DFT results

Q: What does SevenNet-l3i5 (machine-learned potential) give for trigonal HfZrTiN3 (space group No. 156)?
A: The min. optical phonon freq. at Γ (imag. as negative) is 109.7 cm-1.

Task: estimate the GGA-PBEsol result for rhombohedral CdZn3S2Se2 (space group No. 160) (under biaxial strain of +2.4% in the (11-20) plane).
Answer: min. optical phonon freq. at Γ (imag. as negative) 39.52 cm-1

Q: What does PET-OMAD-S (machine-learned potential) give for monoclinic Hf6CN5 (space group No. 12)?
A: The min. optical phonon freq. at Γ (imag. as negative) is 123.7 cm-1.

Task: estimate the MACE-MPA-0 (machine-learned potential) result for orthorhombic Ba2CdGeO5 (space group No. 25).
Answer: min. optical phonon freq. at Γ (imag. as negative) -297.9 cm-1

Q: What does r²SCAN give for orthorhombic Ti2N2O (space group No. 36)?
A: The min. optical phonon freq. at Γ (imag. as negative) is 116.2 cm-1.

Q: What does GGA-PBEsol give for orthorhombic Ge2Si (space group No. 44) (pressurized to 8 GPa)?
A: The min. optical phonon freq. at Γ (imag. as negative) is 72.49 cm-1.

Q: What does GGA-PBEsol give for tetragonal MoAl2 (space group No. 139)?
A: The min. optical phonon freq. at Γ (imag. as negative) is 246.5 cm-1.

Task: estimate the PET-OMat-S (machine-learned potential) result for rhombohedral Cd5SSe4 (space group No. 166).
Answer: min. optical phonon freq. at Γ (imag. as negative) -35.67 cm-1

Task: estimate the GGA-PBE result for β-silicon nitride.
Answer: min. optical phonon freq. at Γ (imag. as negative) 173.8 cm-1

Q: What does GFN1-xTB (tight binding) give for rhombohedral Bi2Te2Se (space group No. 166) (under biaxial strain of -1.5% in the (0001) plane)?
A: The min. optical phonon freq. at Γ (imag. as negative) is 41.04 cm-1.

Q: What does PBE+D3(BJ) give for 1T-NiTe2 (space group P-3m1) (-0.75% biaxial strain in the (10-10) plane)?
A: The min. optical phonon freq. at Γ (imag. as negative) is 83.50 cm-1.

Q: What does GGA-PBEsol give for Ga2S3 (space group R-3c) (on the lattice of In2S3)?
A: The min. optical phonon freq. at Γ (imag. as negative) is -51.18 cm-1.

Q: What does GGA-PBE give for monoclinic SnGe2Si3N8 (space group No. 6) ([001] axis strained uniaxially by -2%)?
A: The min. optical phonon freq. at Γ (imag. as negative) is 88.45 cm-1, the orientationally averaged electronic relative permittivity εr,∞ is 4.979 and the static refractive index n(0) averaged over directions is 2.231.

Task: estimate the GGA-PBE result for tetragonal HfNbC2 (space group No. 123) (under biaxial strain of +0.8% in the (100) plane).
Answer: min. optical phonon freq. at Γ (imag. as negative) 180.7 cm-1

Q: What does r²SCAN give for rhombohedral aluminum hydride (space group No. 167) (pressurized to 3 GPa)?
A: The min. optical phonon freq. at Γ (imag. as negative) is 328.5 cm-1.

Q: What does GGA-PBE give for CdHgZn2S4 (space group P3m1) (-1% biaxial strain in the (0001) plane)?
A: The min. optical phonon freq. at Γ (imag. as negative) is 25.62 cm-1.

Q: What does GGA-PBE give for cinnabar mercury telluride (under biaxial strain of +2% in the (0001) plane, other dimensions fixed)?
A: The min. optical phonon freq. at Γ (imag. as negative) is 17.87 cm-1.

Q: What does PET-OMat-S (machine-learned potential) give for hexagonal Au6BSi2 (space group No. 189)?
A: The min. optical phonon freq. at Γ (imag. as negative) is -35.96 cm-1.

Task: estimate the PBE+D3(BJ) result for orthorhombic antimony trisulfide (space group No. 62) ([010] axis strained uniaxially by -1.5%).
Answer: min. optical phonon freq. at Γ (imag. as negative) 28.31 cm-1

Q: What does MACE-MPA-0 (machine-learned potential) give for tetragonal Ba2MnCoO6 (space group No. 123)?
A: The min. optical phonon freq. at Γ (imag. as negative) is -137.2 cm-1.

Q: What does SevenNet-l3i5 (machine-learned potential) give for cubic lithium perrhenate (space group No. 227)?
A: The min. optical phonon freq. at Γ (imag. as negative) is 60.81 cm-1.

Q: What does GFN1-xTB (tight binding) give for monoclinic SiSn (space group No. 15) (under biaxial strain of -1% in the (001) plane)?
A: The min. optical phonon freq. at Γ (imag. as negative) is 13.80 cm-1.

Q: What does MACE-MPA-0 (machine-learned potential) give for Ti3Mo (space group Fm-3m)?
A: The min. optical phonon freq. at Γ (imag. as negative) is 131.2 cm-1.

Task: estimate the GGA-PBEsol result for orthorhombic BaPbSn2O6 (space group No. 38) (under biaxial strain of +1% in the (001) plane, other dimensions fixed).
Answer: min. optical phonon freq. at Γ (imag. as negative) -39.27 cm-1

Q: What does EAM (force field) give for orthorhombic Co2Ni3Al5 (space group No. 65)?
A: The min. optical phonon freq. at Γ (imag. as negative) is -30.95 cm-1.

Q: What does r²SCAN give for monoclinic LiCoF4 (space group No. 14) ([100] axis strained uniaxially by -1%) (remark: not the ground state)?
A: The min. optical phonon freq. at Γ (imag. as negative) is 63.51 cm-1.

Task: estimate the rigid-ion Morse (force field) result for BaSrTi2O6 (space group Fm-3m) (+3% uniaxial strain along [111]).
Answer: min. optical phonon freq. at Γ (imag. as negative) 116.2 cm-1

Task: estimate the PET-OMat-S (machine-learned potential) result for monoclinic TaNb3P4 (space group No. 5) (under biaxial strain of -1.5% in the (001) plane).
Answer: min. optical phonon freq. at Γ (imag. as negative) 134.8 cm-1

Q: What does GGA-PBE give for cubic MgPb3 (space group No. 221) (in the MgIn3 lattice) (remark: doubtful)?
A: The min. optical phonon freq. at Γ (imag. as negative) is -141.7 cm-1.

Task: estimate the rVV10 result for trigonal platinum disulfide (space group No. 164) (under biaxial strain of +2% in the (0001) plane).
Answer: min. optical phonon freq. at Γ (imag. as negative) 265.5 cm-1

Task: estimate the PBE+D3(BJ) result for zinc-blende boron phosphide (space group No. 216) ([110] axis strained uniaxially by -2%).
Answer: min. optical phonon freq. at Γ (imag. as negative) 837.1 cm-1

Task: estimate the GGA-PBEsol result for hexagonal SrAlSi (space group No. 187).
Answer: min. optical phonon freq. at Γ (imag. as negative) 116.1 cm-1